Computed values

According to r2SCAN, Ca2YCu2Al7 (space group R-3m) has an electric field gradient (EFG) Vzz at copper nuclei of -0.83 ×10²¹ V/m², a quadrupole asymmetry parameter for copper of 0.00, a Cu NQCC (absolute value) of 4.39 MHz and a highest zero-field quadrupole resonance frequency of the Cu nuclei of 2.20 MHz.
According to r2SCAN+rVV10, NaErCl4 (space group P2/c) has an electric field gradient (EFG) Vzz at sodium nuclei of -0.40 ×10²¹ V/m², a quadrupole asymmetry parameter for sodium of 0.16, a Na NQCC (absolute value) of 1.01 MHz and a highest zero-field quadrupole resonance frequency of the Na nuclei of 0.506 MHz.
At the r2SCAN+U+rVV10 level, CoGaBrCl4 (space group P-1) shows an electric field gradient (EFG) Vzz at cobalt nuclei of 3.75 ×10²¹ V/m², a quadrupole asymmetry parameter for cobalt of 0.21, a Co NQCC (absolute value) of 38.1 MHz, a highest zero-field quadrupole resonance frequency of the Co nuclei of 8.13 MHz, an electric field gradient (EFG) Vzz at gallium nuclei of -7.51 ×10²¹ V/m² and a quadrupole asymmetry parameter for gallium of 0.60.
According to r2SCAN+rVV10, Cd2SbP2I (space group C2/c) has an electric field gradient (EFG) Vzz at phosphorus nuclei of -6.92 ×10²¹ V/m², a quadrupole asymmetry parameter for phosphorus of 0.67, an electric field gradient (EFG) Vzz at iodine nuclei of -21.3 ×10²¹ V/m², a quadrupole asymmetry parameter for iodine of 0.34, an I NQCC (absolute value) of 355 MHz and a highest zero-field quadrupole resonance frequency of the I nuclei of 104 MHz.